Calculated properties

DFT-PBEsol predicts that SrBaO2(110) surface (space group P4/mmm) (5.4 Å thick film) has an electron affinity (EA) of 1.1 eV. DFT (LDA) gives Ga2PAs(11-20) surface (space group R3m) (7.8 Å thick film) an electron affinity (EA) of 4.4 eV. DFT-PBEsol predicts that the (010) surface of NaNO2 (space group Imm2) (5.4 Å film) has an electron affinity (EA) of 3.7 eV. r2SCAN+D3(BJ) predicts that a 2D sheet of Bi3SbTe6 (space group Pm) (1L) has an electron affinity (EA) of 4.2 eV. DFT-PBE predicts that B1 sodium fluoride(001) surface (11.3 Å thick film) has an electron affinity (EA) of 1.0 eV. HSE06@PBE gives wurtzite indium(III) phosphide(11-20) surface (10.4 Å thick film) an electron affinity (EA) of 3.8 eV. In the lab, InP (F-43m) shows an electron affinity of 4.4 eV (300 K). PW91 gives t-hafnium dioxide(100) surface (19.5 Å thick film) an electron affinity (EA) of 1.8 eV. As measured, HfO2 (phase not stated) has an electron affinity of 2.5 eV. PBE+D3(BJ) gives a 2D sheet of SnGeSe4 (space group C2/m) (N = 2 layers) an electron affinity (EA) of 5.6 eV. DFT-PBE predicts that AlAuS3(010) surface (space group Cc) (5.6 Å thick film) has an electron affinity (EA) of 5.1 eV. DFT (r2SCAN) gives a (11-20)-oriented film of magnesium selenide (MgSe) (approximately 8 Å thick, with S on the outermost Se sites) an electron affinity (EA) of 2.9 eV. DFT-PBEsol gives the (001) surface of SnOS (space group P213) (5.7 Å film) an electron affinity (EA) of 5.5 eV. HSE06@PBE predicts that a 2D sheet of GaAsP2Se6 (space group R3) (N = 4 layers) (remark: doubtful) has an electron affinity (EA) of 4.2 eV.